{"compound": "amorphous HfO2 with 6.7 OH per nm²", "system": "(cyclopentadienyl)tris(dimethylamido)hafnium adsorbed on a full inhibitor layer of trichloro(propyl)silane (bound by Si(nPr)Cl3 + H* → SiC3H7Cl2* + HCl; 2.5 per nm²), 1.19 nm² cell", "method": "r²SCAN+rVV10", "remark": "one patch of a glass that a learned potential made", "nearest-neighbor distance from the molecule's H to inhibitor Cl [Å]": 2.80, "elevation of the precursor's Hf above the highest non-hydrogen atom of the undisturbed layer [Å]": 1.5, "net Bader charge of the adsorbed molecule [e]": 0.01}